Computed values

According to r²SCAN+rVV10, Na3YPu2Te6 in C2/m has an electron mass (along b) of 20 m_e and an electron mass (at 17° from a) of 28 m_e.
According to r²SCAN+rVV10, C16H11ClOSe in P-1 has an electron mass (at 2° from a) of 2.4 m_e and an electron mass (at 3° from the normal to the ac plane) of 36 m_e.